At the GGA-PBEsol level, tetragonal InBaLiSb2 (space group I-4m2, no. 119) shows a wavenumber of the lowest-lying optical phonon at the Brillouin zone centre (negative if imaginary) of 60.40 1/cm. At the r²SCAN level, Cu2Te2S (space group C2/m) (-1.5% biaxial strain in the (001) plane) shows a wavenumber of the lowest-lying optical phonon at the Brillouin zone centre (negative if imaginary) of 43.37 1/cm. According to r²SCAN, rhombohedral PbZnF6 (space group R-3, no. 148) (uniaxially strained by +3% along [1-100]) has a wavenumber of the lowest-lying optical phonon at the Brillouin zone centre (negative if imaginary) of 115.7 1/cm. At the BEEF-vdW level, tetragonal Zn2Hg2SeTe3 (space group P-4m2, no. 115) shows a wavenumber of the lowest-lying optical phonon at the Brillouin zone centre (negative if imaginary) of 12.05 1/cm. At the r²SCAN level, LiSrCuF6 (space group P312) (+0.75% uniaxial strain along [1-100]) shows a wavenumber of the lowest-lying optical phonon at the Brillouin zone centre (negative if imaginary) of 85.15 1/cm. At the GGA-PBEsol level, ErPtP (space group F-43m) shows a wavenumber of the lowest-lying optical phonon at the Brillouin zone centre (negative if imaginary) of 118.2 1/cm. According to GGA-PBEsol, tetragonal lithium peroxide (LiO) (space group P4_2/mnm, no. 136) has a wavenumber of the lowest-lying optical phonon at the Brillouin zone centre (negative if imaginary) of 115.6 1/cm. According to r²SCAN, monoclinic Cs5F4Cl (space group C2/m, no. 12) ([100]–[010] shear strain: +3.38%) has a wavenumber of the lowest-lying optical phonon at the Brillouin zone centre (negative if imaginary) of 32.85 1/cm, an orientationally averaged electronic relative permittivity εr,∞ of 2.310 and an orientationally averaged refractive index in the long-wavelength limit of 1.520.